With DFT (PBEsol), we obtain for monoclinic La₂FeCoCGe₂(010) [Cm, monoclinic] (4.0 Å film) a γ_surf of 1.7 J/m2.

With DFT (PBEsol), we obtain for the (0001) surface of Ba3IrC3N3 [P63/m] (5.7 Å film) a γ_surf of 0.5 J/m2.

Calculations on the (0001) surface of Sr3MnN3 [P63/m] (7.8 Å film) with DFT (r2SCAN) (remark: doubtful) yield a γ_surf of 0.7 J/m2.

With DFT (PBEsol), we obtain for tetragonal Ga₄AlAs₅(100) [I4̄, tetragonal] (18.0 Å film) a γ_surf of 1.0 J/m2.

Calculations on orthorhombic Al₂AsSb(010) [Pmc2₁, orthorhombic] (21.7 Å film) with PET-MAD-S 1.6 (machine-learned potential) yield a γ_surf of 0.6 J/m2.

With DFT (PBEsol), we obtain for tetragonal SrCoZnP(101) [P4/nmm, tetragonal] (7.0 Å film) a γ_surf of 0.8 J/m2.

Calculations on trigonal Cd₆S₂Se₃Te(101̄0) [P31m, trigonal] (12.9 Å film) with DFT (LDA) (remark: doubtful: it includes the strain energy of another functional's geometry) yield a γ_surf of 0.5 J/m2.

With SG4, we obtain for rhombohedral BeZn₃S₂Se₂(112̄0) [R3m, rhombohedral] (9.5 Å film) (remark: doubtful: it includes the strain energy of another functional's geometry) a γ_surf of 0.4 J/m2.

Calculations on the (100) surface of Pd4Au5 [I4/mmm] (8.5 Å film) with DFT (r2SCAN) yield a γ_surf of 1.6 J/m2.

With OFR2, we obtain for orthorhombic HfSiC₂(010) [Pmc2₁, orthorhombic] (18.6 Å film) (remark: doubtful: it includes the strain energy of another functional's geometry) a γ_surf of 2.2 J/m2.

Calculations on tetragonal CaAuAl(100) [P4/nmm, tetragonal] (10.7 Å film) with DFT (PBEsol) yield a γ_surf of 1.0 J/m2.

Calculations on monoclinic NiCu₂Sn₄(001) [C2/m, monoclinic] (15.4 Å film) with r2SCAN+rVV10 yield a γ_surf of 0.9 J/m2.

With SCAN+rVV10, we obtain for hexagonal YbAuSb(101̄0) [P6₃mc, hexagonal] (12.1 Å film) (remark: doubtful: it includes the strain energy of another functional's geometry) a γ_surf of 1.2 J/m2.

Calculations on monoclinic NiV₂Se₄(010) [C2/m, monoclinic] (8.3 Å film) with SG4 (remark: doubtful: it includes the strain energy of another functional's geometry) yield a γ_surf of 0.8 J/m2.

With DFT (r2SCAN), we obtain for trigonal CsKNaP(101̄0) [P3̄m1, trigonal] (4.5 Å film) a γ_surf of 0.2 J/m2.

Calculations on monoclinic Ba₂HgAsSb(010) [P2₁/m, monoclinic] (9.4 Å film) with MACE-MPA-0+D3(BJ) (machine-learned potential) yield a γ_surf of 0.7 J/m2.

With r2SCAN+D3(BJ)-ATM, we obtain for orthorhombic Sr₂OTe(110) [Cmcm, orthorhombic] (8.1 Å film) a γ_surf of 0.7 J/m2.

Calculations on trigonal BeCdSSe(112̄0) [P3m1, trigonal] (13.3 Å film) with DFT (r2SCAN) yield a γ_surf of 0.0 J/m2.

Calculations on the (100) surface of PdAuAg4 [C2/m] (4.3 Å film) with EAM (force field) yield a γ_surf of 1.1 J/m2.

Calculations on θ-CuGa₂(001) (5.8 Å film) with WC (remark: doubtful: it includes the strain energy of another functional's geometry) yield a γ_surf of 1.0 J/m2.

With PET-MAD-S 1.6 (machine-learned potential), we obtain for trigonal RbMoTeO₆(112̄0) [P312, trigonal] (5.3 Å film) a γ_surf of 0.4 J/m2.

Calculations on the (100) surface of TaMo10 [C2/m] (5.6 Å film) with r2SCAN+SOC yield a γ_surf of 3.5 J/m2.

Calculations on trigonal La₂LuScO₆(112̄0) [P3m1, trigonal] (7.4 Å film) with DFT (r2SCAN) yield a γ_surf of 0.9 J/m2.

With SG4, we obtain for monoclinic K₂HOBr(100) [P2₁/m, monoclinic] (19.0 Å film) a γ_surf of 0.2 J/m2.